At the r²SCAN+SOC level, a neutral platinum antisite on the selenium site in Ti3PtSe6 (R-3) (30-atom supercell) (remark: doubtful: the average over energy may be far from the value at the Fermi level itself, and can even change the other way) shows a density of states N(E) averaged over approximately EF ± 0.4 eV of 0.506 states/eV per atom.
According to HSE06, Zr3Rh2PdAl3 (P-62m) has a density of states N(E) averaged over approximately EF ± 0.4 eV of 0.371 states/eV per atom.
At the r2SCAN level, Hf3TiPd2 (P4mm) shows a density of states N(E) averaged over approximately EF ± 0.4 eV of 0.664 states/eV per atom.
At the rev-vdW-DF2 level, arsenic on the niobium site in WC-type niobium mononitride (1/18 substitution) shows a density of states N(E) averaged over approximately EF ± 0.4 eV of 0.143 states/eV per atom.
At the r2SCAN level, a neutral Cr vacancy in CrFeIr2 (Pmm2) (32-atom cell) (remark: doubtful: the cells may be in different spin or electronic states, so their differences needn't come from the stated change) shows a density of states N(E) averaged over approximately EF ± 0.4 eV of 0.887 states/eV per atom.
At the rVV10 level, neutral interstitial tungsten in TaW3S7Se (Cm) (24-atom supercell) (remark: doubtful: the average over energy may be far from the value at the Fermi level itself, and can even change the other way) shows a density of states N(E) averaged over approximately EF ± 0.4 eV of 0.242 states/eV per atom.
At the LDA level, iodine on the sulfur site (site 6 of 7) in Nb2W2S7Se (P1) (1/28 substitution) shows a density of states N(E) averaged over approximately EF ± 0.4 eV of 0.462 states/eV per atom.
At the PBEsol level, gold on the copper site in Li2CuRhO4 (P2/m) (1/4 substitution) shows a density of states N(E) averaged over approximately EF ± 0.4 eV of 0.431 states/eV per atom, a spin polarisation of the electronic states near the Fermi level of -11.74 %, a cell spin magnetic moment of 3.752 Bohr magnetons and a largest single-site spin moment (m_max) of 0.458 Bohr magnetons.
According to PBEsol, PdTi2Ge2 (P4/mbm) has a density of states N(E) averaged over approximately EF ± 0.4 eV of 0.682 states/eV per atom.
At the r²SCAN+SOC level, Ta4Mo3 (R3m) shows a density of states N(E) averaged over approximately EF ± 0.4 eV of 0.819 states/eV per atom.
According to HSE12s, InBi (P4/nmm) has a density of states N(E) averaged over approximately EF ± 0.4 eV of 0.255 states/eV per atom.
According to HSE06, Ti2VC2 (C2/m) has a density of states N(E) averaged over approximately EF ± 0.4 eV of 0.402 states/eV per atom.